| Compound | Case | Theory | Remark | Result |
|---|---|---|---|---|
| H-terminated Si(100)-(2×1) (one H per dimer atom) | band of the rock of CH2 bonded to two C (mixed with the rock of CH3 bonded to C; one mode per cell) at the reacting site after the step Si-H* + Ru(EtCp)(dmpd) → Si-Ru(EtCp)* + Hdmpd (dmpd = 2,4-dimethylpentadienyl), lateral cell size 1.2 nm² | GGA-PBEsol | not checked against measurements; the product may have lower forms | absolute IR intensity A per cell (E-field perpendicular to the surface) 1.9 km/mol |
| adsorbate-free Mo(110) | band of the antisymmetric deformation of CH3 bonded to three Mo (the higher in wavenumber of 2 such; one mode per cell) at the reacting site before the step Me* → CH2* + H* (earlier: Me is adsorbed alone), lateral cell size 1.1 nm² | r²SCAN+rVV10 | not checked against measurements | absolute IR intensity A per cell (E-field perpendicular to the surface) 0.0 km/mol |
| a-InGaZnO₄ with 6.9 surface OH sites per nm² | band of the umbrella of CH3 bonded to C (3 modes per cell) at the reacting site before the step O-H* + O-SiH2(NHtBu)* → (O)2SiH2* + tBuNH2 (earlier: SiH2(NHtBu)2 binds at O-H and loses NHtBu as tBuNH2), lateral cell size 1.2 nm² | r²SCAN+rVV10 | not checked against measurements; one small patch, and a learned potential made the glass | absolute IR intensity A per cell (E-field perpendicular to the surface) 12 km/mol |
| hydroxylated m-HfO₂(001) with 7.6 bridging OH/nm² | band of the bend of OH bonded to two Hf (the 3rd highest in wavenumber of 4 such; 4 modes per cell) at the reacting site after the step O-H* + HfCl4 → O-HfCl3* + HCl, lateral cell size 1.1 nm² | GGA-PBEsol | not checked against measurements; the product may have lower forms; rough, from few k-points | infrared intensity per cell, sum of the two in-plane polarizations 940 km/mol |
| β-Si₃N₄(0001) with 6.0 NH₂/nm² and 6.0 NH/nm² | band of the scissor of NH2 bonded to Si (mixed with the scissor of NH2 bonded to Hf; one mode per cell) at the reacting site before the step N-Hf(NH2)(NMe2)2* + NH3 → N-Hf(NH2)2(NMe2)* + HNMe2 (earlier: Hf(NMe2)4 binds at N-H and loses NMe2 as HNMe2, then NH3 replaces the grafted group's NMe2 with NH2, releasing HNMe2), lateral cell size 1.5 nm² | GGA-PBEsol | not checked against measurements; rough, from few k-points | infrared intensity per cell, sum of the two in-plane polarizations 1.3 km/mol |
| hydroxylated α-Al₂O₃(0001) with a bridging OH density of 15.3 nm⁻² | band of the bend of CH bonded to two C and Ru (mixed with the C-C stretch of CH bonded to two C and Ru; the 4th highest in wavenumber of 7 such; 2 modes per cell) at the reacting site after the step Ru(chd)(CO)3 → Ru(chd)(CO)2* + CO (chd = 1,3-cyclohexadiene), lateral cell size 1.4 nm² | GGA-PBEsol | not checked against measurements; the product may have lower forms | absolute IR intensity A per cell (E-field perpendicular to the surface) 2.3 km/mol |
| TiN(111), with a full layer of NH in the places of the next N | band of the N-H stretch of NH bonded to three Ti (12 modes per cell), 0.9 nm² cell | GGA-PBEsol | not checked against measurements; an idealized termination | absolute IR intensity A per cell (E-field perpendicular to the surface) 9.2 km/mol |
| silylated α-cristobalite SiO₂(101) (OSiMe3 coverage 2.4 nm⁻², OH coverage 2.4 nm⁻²) | band of the rock of CH3 bonded to Si (mixed with the antisymmetric Si-C stretch of CH3 bonded to Si; the 3rd highest in wavenumber of 3 such; one mode per cell) at the reacting site after the step O-H* + HfCl4 → O-HfCl3* + HCl, lateral cell size 1.6 nm² | GGA-PBEsol | not checked against measurements; one of several forms of this termination; the product may have lower forms; rough, from few k-points | infrared intensity per cell, sum of the two in-plane polarizations 8.4 km/mol |